Computed values

(0001)-oriented β-Si<sub>3</sub>N<sub>4</sub> with 6.0 NH<sub>2</sub> and 6.0 NH surface species per nm², band of the scissor of NH2 bonded to Hf (2 modes per cell) at the reacting site after the step N-Hf(NH2)(NMe2)2* + NH3 → N-Hf(NH2)2(NMe2)* + HNMe2 (earlier: Hf(NMe2)4 binds at N-H and loses NMe2 as HNMe2, then NH3 replaces the grafted group's NMe2 with NH2, releasing HNMe2), in-plane cell area of 1.5 nm²
functional: rev-vdW-DF2
remark: not checked against measurements; the product may have lower forms
I<sub>IR</sub> per cell (E ⊥ surface): 21 km/mol

clean α-quartz SiO<sub>2</sub>(0001), its surface capped by siloxane (Si-O-Si) bridges, band of the antisymmetric deformation of CH3 bonded to N (4 modes per cell) at the reacting site after the step SiMe3(NMe2) → SiMe3* + NMe2*, in-plane cell area of 1.4 nm²
functional: DFT (PBEsol)
remark: not checked against measurements; the product may have lower forms; rough, from few k-points
infrared intensity per cell, sum of the two in-plane polarizations: 46 km/mol

otherwise hydrogen-terminated Si(110) surface, band of the Si-H stretch of SiH bonded to three Si (2 modes per cell) beside the reacting site before the step SiHCl3(g) → SiHCl2* + Cl* (at two bonded surface atoms (bare Ge and bare Ge)), in-plane cell area of 1.3 nm²
functional: rev-vdW-DF2
remark: not checked against measurements
I<sub>IR</sub> per cell (E ⊥ surface): 15 km/mol